DFT results

Q: What does r²SCAN with a full core hole give for an O atom (neighbours Zn at 1.93 Å (which has 4 O), Zn at 1.98 Å (5 O), Ga at 2.07 Å (6 O), In at 2.11 Å (6 O)) in non-crystalline InGaZnO$_4$ formed by cooling at 270 kelvin per picosecond (defect-free quenched configuration #1, spectral broadening 1 eV, measured ZnO peak used as the energy calibration standard) (remark: not checked against measurements; a learned potential made the glass)?
A: The peak cross-section of the O K-edge absorption (1st of 3 peaks) is 1.25 Mb, the peak cross-section of the O K-edge absorption (2nd of 3 peaks) is 0.67 Mb and the peak cross-section of the O K-edge absorption (3rd of 3 peaks) is 0.65 Mb.

Task: estimate the r²SCAN with half a core hole result for an O atom (neighbours Zn at 1.89 Å (which has 4 O), Zn at 1.99 Å (4 O), Zn at 2.03 Å (4 O), Zn at 2.08 Å (4 O)) in amorphous indium gallium zinc oxide with an atomic ratio of In:Ga:Zn = 1:1:4 (defect-free quenched configuration #4, spectral broadening 1 eV, measured ZnO peak used as the energy calibration standard) (remark: not checked against measurements; a learned potential made the glass).
Answer: peak cross-section of the O K-edge absorption (1st of 3 peaks) 1.16 Mb, peak cross-section of the O K-edge absorption (2nd of 3 peaks) 0.74 Mb and peak cross-section of the O K-edge absorption (3rd of 3 peaks) 0.47 Mb